formula	space group	system	theory	remark	result	measured
Co₃Pd₂	#166	spins antiparallel between neighbouring (112̄0) planes	DFT (r2SCAN)	-	near-Fermi-level density of states (DOS, window half-width ≈ 0.4 eV) 0.940 states/eV per atom; largest local spin magnetic moment μ_spin 2.102 μB; energy difference ΔE relative to the calculation started from ferromagnetic (FM) order 251.6 meV per Co atom	-
MgScGa₆	#123	-	LAK	doubtful: it includes the strain energy of another functional's geometry	formation energy -0.21 eV atom⁻¹	-
SnFe₃	#221	-	DFT-PBEsol	-	formation energy 0.07 eV atom⁻¹	-
CsKPdSe2	Imm2	-	MACE-MPA-0 (machine-learned potential)	-	volume per atom 31.4 A^3/atom	-
NiAs-type scandium monotelluride	-	-2.4% uniaxial strain parallel to [112̄0]	DFT (r2SCAN)	doubtful	unit-cell parameter c 7.011 Å	unstrained ScTe (NiAs type, P63/mmc): a = 4.12, c = 6.748 Å
Sr₂PtCu	#194	biaxially strained by -1.5% in the (0001) plane	hybrid DFT (HSE06)	-	near-Fermi-level density of states (DOS, window half-width ≈ 0.2 eV) 0.662 states/eV per atom; strain-induced change in total energy 3.353 meV/atom; average of the two in-plane principal stresses (tension taken as positive) -1.207 GPa	-
PbSi4C	P3m1	-	BEEF-vdW	-	volume per atom 19.2 A^3/atom	-
Zr2OsSi2	C2/m	-	DFT-PBEsol	-	near-Fermi-level density of states (DOS, window half-width ≈ 0.2 eV) 0.445 states/eV per atom; GH 100.4 GPa; isotropic Young's modulus in the Voigt–Reuss–Hill (VRH) scheme 253.8 GPa; Hill-averaged Poisson ratio 0.264; longitudinal wave speed cL in a polycrystal 6.069 km s⁻¹; transverse wave speed cT in a polycrystalline solid 3.435 km s⁻¹	-
Sn₅S₂SeTe₂	#166	biaxially strained by -0.8% in the (0001) plane	optPBE-vdW	-	strain-induced change in total energy 0.865 meV/atom; average of the two in-plane principal stresses (tension taken as positive) -0.579 GPa	-
HfTiIn₄Al₆	#121	-	DFT-PBEsol	-	calculated band gap Eg 0.00 eV	-
Sc6PSb5	C2/m	-	hybrid DFT (HSE06)	doubtful: it includes the strain energy of another functional's geometry	formation energy -1.19 eV atom⁻¹	-
KInSe	#63	-	vdW-DF	doubtful: it includes the strain energy of another functional's geometry	formation energy -0.91 eV atom⁻¹	-